Formula  Space group  Case  Theory  Formation energy of the unrelaxed defect [eV]  Change in net magnetisation [Bohr magnetons]
intermetallic WFe4Pt5  P4/mmm  V_{Fe}[0], site 2g at 0 0 0.4, Fe-rich  r2SCAN  1.67  2.7
ruthenium silicide (Ru4Si3)  Pnma  V_{Si}[0], site 4c at 0.15 0.25 0.97, Si-rich  r2SCAN  2.69  0.0
intermetallic Co5Ir3  C2/c  V_{Co}[0], site 8f at 0.25 0.04 0.74, Co-rich  r2SCAN  1.86  -1.5
Ca6HfO8  Fm-3m  neutral O vacancy, site 24e at 0.22 0 0, O-rich  r2SCAN  7.29  0.0